{"formula": "polar Pca2₁ phase of Hf0.25Zr0.75O2 with 3.12 cat.% Ti", "case": "zero stress, one Zr24Hf7TiO64 special quasirandom structure (SQS)", "xc": "r²SCAN+rVV10", "mean Born effective charge of Ti [e]": 5.25, "mean Born effective charge of Zr [e]": 5.37, "mean Born effective charge of Hf [e]": 5.28, "mean Born effective charge of O [e]": -2.67}
{"formula": "SiCl3OC(CH3)(CHC(CH3)(O))(ads) → acac(ads) + SiCl3(ads) on CoSi2(110) (Co/Si-terminated)", "case": "acac: acetylacetonate", "xc": "optB88-vdW//rev-vdW-DF2", "remark": "the same calculation in rev-vdW-DF2 missed its lab check; only an estimate, as no saddle converged", "energy of the transition state relative to the gas-phase reactant [eV]": -1.36}